When CaTiO3 in the perovskite structure with 1 Y and 1 Al substituting for Ca and Ti, respectively, per 8 f.u. (1 SQS cell, stress = 0) is calculated with LDA (remark: not checked against measurements), the relative energy ΔE referenced to 0.875 perovskite CaTiO3 and 0.125 perovskite YAlO3 is 18.9 meV per formula unit.